Calculated properties

Within r2SCAN+rVV10, C₆H₁₄Bi₂I₈N₂O₄S₂ (#4) is found to have a shortest Bi–I distance of 2.90 Å. the potassium cerium sulfide KCe₃S₆ (#11) was studied in r2SCAN+rVV10, where its shortest Ce–S distance equals 2.73 Å and its shortest K–S distance equals 3.30 Å. Within r2SCAN+rVV10, NiMnTe4 (P2/m) is found to have a shortest Ni–Te distance of 2.58 Å and a shortest Mn–Te distance of 2.70 Å. the barium scandium tantalum selenide Ba₂ScTaSe₆ (#166) was studied in r2SCAN+rVV10, where its shortest Ta–Se distance equals 2.52 Å, its shortest Sc–Se distance equals 2.59 Å and its shortest Ba–Se distance equals 3.58 Å. Within r2SCAN meta-GGA, the Pd-Au-Al compound Pd₂AuAl₂ (#36) is found to have a shortest Pd–Al distance of 2.53 Å and a shortest Au–Al distance of 2.61 Å. Within r2SCAN meta-GGA, Zr5Ge4 (P63/mcm) is found to have a shortest Zr–Ge distance of 2.68 Å and a minimum Zr–Zr interatomic distance of 2.86 Å. Within r2SCAN+rVV10, Ba4 O1 P3 Rb1 (#140) is found to have a minimum P–P interatomic distance of 2.27 Å, a shortest Ba–O distance of 2.52 Å, a shortest Ba–P distance of 3.26 Å and a shortest Rb–P distance of 3.43 Å. Fe2Rh3Al (Cmmm) was studied in r2SCAN meta-GGA, where its shortest Rh–Al distance equals 2.57 Å and its shortest Fe–Rh distance equals 2.58 Å. Sc3WB7 (Cmcm) was studied in r2SCAN meta-GGA, where its minimum B–B interatomic distance equals 1.72 Å, its shortest W–B distance equals 2.27 Å and its shortest Sc–B distance equals 2.48 Å. Within r2SCAN meta-GGA, HfZr2In (P4/mmm) is found to have a shortest Hf–Zr distance of 3.14 Å and a shortest Zr–In distance of 3.14 Å. Within r2SCAN meta-GGA, the Y-Sc compound YSc₃ (#63) is found to have a shortest Y–Sc distance of 3.33 Å and a minimum Sc–Sc interatomic distance of 3.34 Å. Within r2SCAN meta-GGA, Ca6Cu2Ga (Immm) is found to have a minimum Cu–Cu interatomic distance of 2.42 Å, a shortest Ca–Cu distance of 2.98 Å and a shortest Ca–Ga distance of 3.19 Å.